clean (110) surface of tungsten, MoO2Cl2 adsorbed on a full inhibitor layer of butanethiol (bound by BuSH → C4H9S* + ½ H2; 6.1 per nm²), surface cell area 1.48 nm²
functional: transition-state theory on rev-vdW-DF2//r²SCAN+rVV10
remark: not checked against measurements; it binds more strongly between the inhibitors; rates may be too high at low temperature; the adsorbed precursor is ionized, so this holds only at about one per cell; with estimated vibrations
Arrhenius E_des for intact molecular desorption at 400 °C: 0.51 eV
log10 of the molecular desorption rate constant in s⁻¹ at 250 °C: 11.5
log10 of the molecular desorption rate constant in s⁻¹ at 400 °C: 12.6

clean (111) surface of copper, reaction [C2H3O2]* + HfCp2Me2 → Me* + [C2H3O2]Hf(C5H5)2Me* (HfCp2Me2 = bis(cyclopentadienyl)dimethylhafnium) at a full inhibitor layer of acetic acid (bound by AcOH → C2H3O2* + ½ H2; 6.7 per nm²), A = 1.48 nm², P = 10 Pa
functional: transition-state theory on rev-vdW-DF2//r²SCAN+rVV10
remark: not checked against measurements; a product has no bond to the surface, and might desorb; with estimated vibrations
lg(r_net / s⁻¹) per site, competing pathways excluded, T = 150 °C: -21.7
lg(r_net / s⁻¹) per site, competing pathways excluded, T = 250 °C: -17.9
lg(r_net / s⁻¹) per site, competing pathways excluded, T = 350 °C: -15.3

amorphous HfO₂ with no terminating surface groups, reaction Ru(EtCp)2 → Ru(EtCp)* + EtCp* (Ru(EtCp)2 = bis(ethylcyclopentadienyl)ruthenium), A = 1.19 nm², P = 10 Pa
functional: transition-state theory on r²SCAN+rVV10
remark: this method missed its lab check on sticking probabilities; a lower path may exist; crowded by its periodic images; one patch of a glass that a learned potential made
Arrhenius activation energy at 250 °C, relative to the adsorbed state: 2.40 eV
log10 A (s⁻¹), reaction from the adsorbed state, 250 °C: 13.2
log10(k/s⁻¹) from the adsorbed state at 250 °C: -9.9
log10 of the forward rate per site in s⁻¹ at 250 °C, ignoring the reverse reaction: -10.2

native oxide of molybdenum, modeled as amorphous MoO₃ with 4.1 OH per nm², dimethylbis(methylcyclopentadienyl)hafnium adsorbed, surface cell area 1.46 nm²
functional: transition-state theory on HSE06-D3(BJ)//r²SCAN+rVV10
remark: not checked against measurements; one patch of a glass that a learned potential made
Arrhenius E_des for intact molecular desorption at 250 °C: 0.83 eV
log10 of the molecular desorption rate constant in s⁻¹ at 150 °C: 7.6
log10 of the molecular desorption rate constant in s⁻¹ at 250 °C: 9.6
log10 of the molecular desorption rate constant in s⁻¹ at 350 °C: 10.8
log10 of the molecular desorption rate constant in s⁻¹ at 450 °C: 11.7

clean TiN(100), reaction AlHMe2 → C2H6Al* + H* (by C-H scission, on the surface's metal atoms; AlHMe2 = hydridodimethylaluminium) at a full inhibitor layer of butanethiol (bound by BuSH → C4H9S* + ½ H2; 5.6 per nm²), less one molecule per cell,, surface cell area 1.78 nm²
functional: optB88-vdW//r²SCAN+rVV10
remark: not checked against measurements; from a constrained structure, not a true saddle; the inhibitors move aside, over an unknown barrier; the reference layer relaxed to a lower form
ETS − E(separated reactants): 0.22 eV
energy barrier with respect to the adsorbed state: 1.31 eV
transition-state destabilization by the inhibitor (positive if raised), inhibited minus uninhibited surface at their respective best sites: 0.69 eV

amorphous SiO2 with 4.1 OH per nm², bis(hexafluoroacetylacetonato)copper adsorbed on a full inhibitor layer of (dimethylamino)trimethylsilane (bound by SiMe3(NMe2) + H* → SiC3H9* + C2H7N; 2.8 per nm²), 1.45 nm² cell
functional: transition-state theory on optB88-vdW//r²SCAN+rVV10
remark: not checked against measurements; crowded by its periodic images; one patch of a glass that a learned potential made; the slab has a lower form; with estimated vibrations
Arrhenius E_des for intact molecular desorption at 250 °C: 1.04 eV
log10 of the molecular desorption rate constant in s⁻¹ at 150 °C: 6.1
log10 of the molecular desorption rate constant in s⁻¹ at 250 °C: 8.5
log10 of the molecular desorption rate constant in s⁻¹ at 350 °C: 10.1

amorphous TiO₂ surface bearing 4.1 OH groups per nm², reaction O-[C5H13O2Si]* + HfCl4 → O-HfCl3* + [C5H13O2Si]Cl* at a full inhibitor layer of trimethoxy(propyl)silane (bound by Si(nPr)(OMe)3 + H* → SiC5H13O2* + CH4O; 2.0 per nm²), A = 1.46 nm², P = 10 Pa
functional: transition-state theory on rev-vdW-DF2//r²SCAN+rVV10
remark: not checked against measurements; from a constrained structure, not a true saddle; one patch of a glass that a learned potential made; the top may be a constrained point on the way into the layer; with estimated vibrations
log10(k/s⁻¹) from the adsorbed state at 250 °C: 4.1

clean (110) surface of molybdenum, reaction Ta(NtBu)(NMe2)3 → C10H26N4Ta* + H* (by C-H scission; Ta(NtBu)(NMe2)3 = (tert-butylimido)tris(dimethylamido)tantalum) at a full inhibitor layer of butanethiol (bound by BuSH → C4H9S* + ½ H2; 5.9 per nm²), surface cell area 1.54 nm²
functional: rev-vdW-DF2//r²SCAN+rVV10
remark: not checked against measurements; from a constrained structure, not a true saddle; the inhibitors move aside, over an unknown barrier
ETS − E(separated reactants): 6.25 eV
energy barrier with respect to the adsorbed state: 6.80 eV
transition-state destabilization by the inhibitor (positive if raised), inhibited minus uninhibited surface at their respective best sites: 9.23 eV

hydroxylated ZrO₂(1̄11) in the monoclinic phase, with 4.5 bridging OH/nm², reaction O-H* + MoO2(acac)2 → O-MoO2(acac)* + Hacac (MoO2(acac)2 = bis(acetylacetonato)dioxomolybdenum), A = 1.33 nm², P = 10 Pa
functional: transition-state theory on HSE06-D3(BJ)//r²SCAN+rVV10
remark: r2SCAN+rVV10 missed its lab check on sticking probabilities; with estimated vibrations
common logarithm of the rate coefficient for the reverse process (per second) at 250 °C: -4.2
log10 of the reaction probability at 250 °C: 0.0

pristine cubic TaN(100), distorted, reaction Ru(chd)(CO)3 → Ru(chd)(CO)2* + CO* (Ru(chd)(CO)3 = tricarbonyl(1,3-cyclohexadiene)ruthenium), surface cell area 1.54 nm²
functional: r²SCAN+rVV10
remark: not checked against measurements; a structure isn't fully relaxed; the ideal slab's distortion is peculiar to this cell
reaction energy to the adsorbed products relative to the separated reactants (annealed surface): -2.84 eV

H/Si(110) (1 H on each first-layer Si), bis(cyclopentadienyl)ruthenium adsorbed, A = 1.25 nm², P = 10 Pa
functional: transition-state theory on r²SCAN+rVV10
remark: not checked against measurements
log₁₀ of the equilibrium fractional surface coverage of the undissociated molecule at 250 °C, reactions excluded: -8.8

clean (0001) surface of ruthenium, inhibitor layer of benzenethiol (bound by PhSH → C6H5S* + ½ H2), surface cell area 1.57 nm²
functional: optB88-vdW//r²SCAN+rVV10
remark: r2SCAN+rVV10 missed its lab check on layers' densities and losses
saturation coverage θ_sat (filled until no sites remain or further molecules gain over 2.0 eV less than the first): 2.5 molecules per nm²